| crystal | case | method | remark | result |
|---|---|---|---|---|
| unsupported w-ZnO(10-10) film (P6_3mc, 6 cation layers) | 2×1 supercell, 1 H₂O adsorbed on each surface per 34 Å² cell | r2SCAN+rVV10 | not checked against measurements | average Bader charge per cation in cation layer 1 from each surface, both sides averaged 1.27 e; average Bader charge per cation in cation layer 2 from each surface, both sides averaged 1.27 e; average Bader charge per cation in cation layer 3 from each surface, both sides averaged 1.27 e |
| a free-standing (111) film of 5 cation layers cut from rhombohedral (R3) HfO2 | indexed on a 5.1 × 5.1 × 5.1 Å cell, with 1 × (F⁻ added on the positive face and O replaced by F on the negative face) per 44 Å² cell | r2SCAN+rVV10 | not checked against measurements; it may have no barrier to the lower form; only metastable | average net cation charge from Bader analysis in cation layer 1, counted from the face with positive bound charge 2.65 e; average net cation charge from Bader analysis in cation layer 2, counted from the face with positive bound charge 2.66 e; average net cation charge from Bader analysis in cation layer 3, counted from the face with positive bound charge 2.66 e; average net cation charge from Bader analysis in cation layer 4, counted from the face with positive bound charge 2.67 e; average net cation charge from Bader analysis in cation layer 5, counted from the face with positive bound charge 2.65 e |